HfVSi2O7 (space group C2), neutral He interstitial, 33-atom cell, from the pure elements | DFT-r2SCAN | E_form 0.6 eV
monoclinic La2HFCl4 (space group C2/m, No. 12) | r²SCAN+D3(BJ) (remark: doubtful) | hole conductivity effective mass (directional harmonic mean) 3.434 m_e
SrZnSbF (space group P4/nmm), neutral Sr vacancy, 32-atom cell, from the pure elements | DFT-r2SCAN (remark: doubtful) | E_form 3.9 eV
NbWSe3Te (space group P3m1) | DFT-r2SCAN | electronic DOS in a window of about ±0.4 eV centered on the Fermi energy 0.468 states/eV per atom
ScInZnSe3 (space group Cmcm), (110) surface, 7.5 Å film | DFT-HSE06 | mean nearest-neighbour distance 2.545 Å | distance between the top and bottom atomic planes of the slab 6.606 Å | shortest nearest-neighbor distance 2.322 Å
Sr2Ag2ZrS5 (space group C2/m), neutral Zr-on-Sr antisite, 30-atom cell | GW (G0W0 from r²SCAN) | calculated energy separation between the highest filled and lowest empty states 0.914 eV
NbSn2S6 (space group C2/m), sheet, 2 layers | r²SCAN+D3(BJ) | electron work function 5.8 eV
monoclinic AlB3N2P2 (space group Cm, No. 8), nanosheet, 1 layer | HSE06+D3 | calculated E_gap 2.7 eV
orthorhombic InAl2As3 (indium aluminum arsenide) (space group Pmn2_1, No. 31) | r²SCAN+D3(BJ)-ATM | mean atomic volume 24 Å3/atom
hexagonal Rb2KAs (rubidium potassium arsenide) (space group P6_3/mmc, No. 194), neutral F in an interstitial position, 32-atom cell | DFT-HSE06 | calculated max. energy gap near EF 0.683 eV | calculated energy separation between the highest filled and lowest empty states 0.000 eV
orthorhombic RbKMn2Cl6 (rubidium potassium manganese chloride) (space group Cmmm, No. 65) | PET-OMat-S (machine-learned potential) | isotropic shear modulus μ (Hill approximation) 15.29 GPa | aggregate Young's modulus Y (VRH) 39.59 GPa | ω_max(Γ) of the simulation cell 251.9 cm^-1 | enthalpy of mixing ΔH_mix from the P4/mbm end members KMnCl3 and RbMnCl3 2.066 meV atom⁻¹ | Hill-averaged Poisson ratio 0.295 | aggregate compressional wave velocity VP 4.283 km s⁻¹
rhombohedral In3GaS3Se3 (space group R3, No. 146), neutral S vacancy, 40-atom cell | DFT-HSE06 | calculated max. energy gap near EF 0.767 eV | calculated energy separation between the highest filled and lowest empty states 0.767 eV